{"compound": "trigonal Te4AsP3Cl4", "space_group": "P3m1, trigonal", "method": "HSE06+D3", "calculated bandgap [eV]": 1.60}
{"compound": "Cu2ZnSnS2Te2", "space_group": "Fmm2", "method": "MACE-MPA-0 (machine-learned potential)", "bulk modulus K [GPa]": 50}